{"compound": "CrMo3C2N2", "space_group": "P-3m1", "system": "(11-20)-oriented surface, 5.7 Å film", "method": "DFT-LDA", "remark": "doubtful", "electronic density of states near the Fermi level (within about 0.2 eV) [states/eV per atom]": 0.692}
{"compound": "AuAg3", "space_group": "Pmmn", "system": "(001)-oriented surface, 5.0 Å film", "method": "DFT (PBEsol)", "workfunction [eV]": 4.9}
{"compound": "In2GaP3", "space_group": "P3m1", "system": "(11-20)-oriented surface, 4.1 Å film", "method": "HSE06@PBE", "theoretical lowest direct band-gap energy E_dir [eV]": 2.709}
{"compound": "SbCrO3", "space_group": "R32", "method": "PBE+U", "net magnetic moment μ [μB/atom]": 0.6}
{"compound": "Hg2ZnTe3", "space_group": "Imm2", "system": "(010) surface, 6.9 Å film", "method": "PET-OMat-S (machine-learned potential)", "specific surface energy [J m⁻²]": 0.1}
{"compound": "SnSi3", "space_group": "P-3m1", "system": "phosphorus substituting for silicon (next to 4 Si), 1 in 24", "method": "HSEsol", "remark": "doubtful", "total spin magnetic moment of the cell [μ_B]": 0.497, "highest spin magnetic moment among all atomic sites [μ_B]": 0.014}
{"compound": "Ta5Si3", "space_group": "Fmmm", "system": "neutral vacancy on the silicon sublattice (10-fold site), 32-atom cell, Si-rich", "method": "TPSS", "remark": "doubtful: it includes the strain energy of another functional's geometry", "E_form [eV]": 4.5}
{"compound": "WMoTe4", "space_group": "Cm", "system": "two-dimensional (2D) nanosheet, 1 layer", "method": "PBE+D3(BJ)", "conduction band minimum below the vacuum level [eV]": 3.6}
{"compound": "In6Ga2Se5S3", "system": "two-dimensional (2D) nanosheet", "method": "HSE03", "ionisation energy [eV]": 6.4}
{"compound": "GeSi3", "space_group": "P3m1", "system": "arsenic substituting for germanium (next to 1 Ge and 3 Si), 1 in 9", "method": "PBE0", "theoretical max. energy gap near E_F [eV]": 0.620, "theoretical gap between the highest occupied and lowest unoccupied levels [eV]": 0.000}
{"compound": "Zr2InC MAX phase", "system": "(11-20)-oriented surface, 5.0 Å film", "method": "DFT (PBEsol)", "workfunction [eV]": 3.6}
{"compound": "PtPdSe3S", "space_group": "P21", "system": "chlorine substituting for sulfur, 1 in 4", "method": "rev-vdW-DF2", "a [Å]": 5.768, "lattice parameter b [Å]": 7.447, "unit-cell parameter c [Å]": 5.879, "avg. dopant–NN distance (3 neighbors) [Å]": 2.617, "atomic volume change ΔΩ/Ω_0 [%]": -3.033}
{"compound": "BaInBO3F2", "space_group": "P-62c", "system": "zinc substituting for boron, 1 in 6", "method": "r2SCAN meta-GGA", "remark": "doubtful: it includes the strain energy of another functional's geometry", "substitution energy E_sub [eV]": 6.7}
{"compound": "In2Ga2AlP5", "space_group": "R3m", "method": "MACE-MPA-0 (machine-learned potential)", "C44 [GPa]": 30.99, "ν_VRH": 0.297, "empirically estimated Vickers hardness [GPa]": 5.441, "polycrystalline longitudinal elastic wave velocity v_l [km/s]": 5.619, "transverse elastic wave velocity in the polycrystal [km/s]": 3.019, "Debye temperature derived from elastic moduli [K]": 352.2}
{"compound": "Mg3SbAs", "space_group": "Cmme", "method": "PET-OMat-S (machine-learned potential)", "remark": "doubtful: the cell and its end members may not have kept one structure", "ΔE_mix vs. Pn-3m Mg3As2 and Pn-3m Mg3Sb2 [meV atom⁻¹]": -1.245}
{"compound": "Li4Mg2PbSn", "space_group": "R-3m", "system": "neutral Li-on-Sn antisite, 32-atom cell", "method": "DFT (PBE)", "electronic density of states near the Fermi level (within about 0.4 eV) [states/eV per atom]": 0.271}
{"compound": "HfTiSi4", "space_group": "P-1", "method": "DFT-LDA", "electronic density of states near the Fermi level (within about 0.4 eV) [states/eV per atom]": 0.282}
{"compound": "MgGeO3", "space_group": "R32", "measured": "MgGeO3 (phase not stated): formation enthalpy -1208.3 kJ/mol, or -2.5046 eV/atom (298 K)", "method": "DFT (PBE)", "formation energy from the elements [eV per atom]": -2.1}
{"compound": "W2Mo2S7Te", "space_group": "P3m1", "system": "arsenic substituting for sulfur (site 5 of 7), 1 in 21", "method": "r2SCAN meta-GGA", "remark": "doubtful: it includes the strain energy of another functional's geometry", "substitution energy E_sub [eV]": 2.0}
{"compound": "ilmenite-type MnSnO3", "space_group": "R-3", "system": "neutral oxygen self-interstitial, 40-atom cell", "method": "DFT (PBE)", "highest spin magnetic moment among all atomic sites [μ_B]": 4.445}
{"compound": "1T-HfS2", "system": "neutral vacancy on the sulfur sublattice, 27-atom cell, Hf-rich", "method": "PBE+D3(BJ)", "E_form [eV]": 1.4}
{"compound": "Hf2Ti2C3N", "space_group": "R-3m", "method": "PET-OMAD-S (machine-learned potential)", "bulk modulus B_0 [GPa]": 242}
{"compound": "LiGaS2", "space_group": "Pna21", "system": "(010) surface, 15.8 Å film", "method": "DFT (PBEsol)", "conduction band minimum below the vacuum level [eV]": 3.5}
{"compound": "Hf2GeSiO8", "space_group": "I-4", "system": "neutral O vacancy (next to 1 Ge), 24-atom cell, from the pure elements", "method": "DFT-LDA", "remark": "doubtful: it includes the strain energy of another functional's geometry", "E_form [eV]": 4.5}
{"compound": "Pb4SSe3", "space_group": "P4/mmm", "system": "(110)-oriented surface, 15.1 Å film", "method": "r2SCAN+rVV10", "ionisation energy [eV]": 4.5}
{"compound": "B1 TaC", "system": "(110)-oriented surface, 6.3 Å film", "method": "r2SCAN+rVV10", "electronic density of states near the Fermi level (within about 0.2 eV) [states/eV per atom]": 0.361}
{"compound": "B1 MgO", "system": "(110)-oriented surface, 4.5 Å film", "measured": "MgO (Fm-3m): electron affinity 1.2 eV", "method": "RPBE+D3", "conduction band minimum below the vacuum level [eV]": 2.9}
{"compound": "TaIrSi", "space_group": "Pnma", "method": "r2SCAN meta-GGA", "electronic density of states near the Fermi level (within about 0.4 eV) [states/eV per atom]": 0.268}
{"compound": "anti-NiAs-type NbN", "system": "(10-10)-oriented surface, 7.8 Å film", "measured": "NbN (phase not stated): work function 3.92 eV", "method": "DFT-LDA", "workfunction [eV]": 3.4}
{"compound": "BN", "space_group": "P-6m2", "system": "two-dimensional (2D) nanosheet, 3 layers", "method": "rev-vdW-DF2", "remark": "doubtful", "average electron effective mass [m0]": 0.52}
{"compound": "Pd2GeSi", "space_group": "Pmn21", "method": "DFT (PBE)", "formation energy from the elements [eV per atom]": -0.5}
{"compound": "IrNi2Cu", "space_group": "Pmmm", "method": "DFT (PBE)", "formation energy from the elements [eV per atom]": 0.0}